Q: What does r2SCAN meta-GGA give for Li<sub>4</sub>O<sub>8</sub>SSe in #2?
A: The density is 2.590 g/cc, the nearest-neighbor distance averaged over all atoms is 1.663 Å, the unit-cell parameter a is 5.038 Å, the b-axis lattice constant is 8.337 Å, the lattice constant c is 8.563 Å and the average distance between S and its 4 nearest neighbours is 1.481 Å.

Task: estimate the DFT-LDA result for a (110) film of InSb (thickness ≈ 14 Å, P substituted for the outermost Sb).
Answer: ionization energy 4.87 eV

Q: What does PW91 give for the neutral point defect v<sub>Cu</sub> in CuO in #131 (32-atom supercell, Cu-rich conditions) (remark: doubtful: it includes the strain energy of another functional's geometry)?
A: The E<sub>f</sub> is 1.69 eV.

Q: What does SevenNet-0 (machine-learned potential) give for PRuZr in #62?
A: The heat of formation is -1.12 eV per atom.

Q: What does DFT-LDA give for ZrTi3O8 in I-42m (remark: doubtful: the cell and its end members may not have kept one structure)?
A: The ΔE<sub>mix</sub> vs. P42/nmc ZrO<sub>2</sub> and P42/nmc TiO<sub>2</sub> is -2.116 meV/atom.

Task: estimate the DFT (PBE) result for the (001) surface of CoRuSi<sub>2</sub> in #4 (slab thickness = 13.7 Å).
Answer: vacuum work function 4.41 eV

Q: What does DFT (PBE) give for the (001) surface of NiS<sub>2</sub> in #62 (slab thickness = 8.3 Å)?
A: The nearest-neighbor distance averaged over all atoms is 2.173 Å, the slab thickness between the outermost nuclei is 7.641 Å and the minimum distance between any two atoms is 2.052 Å.

Q: What does LDA+U give for ordered Zr<sub>0.25</sub>Hf<sub>0.75</sub>O<sub>2</sub> in #21 (remark: doubtful)?
A: The harmonic mean of the directional hole effective masses is 1.780 m₀.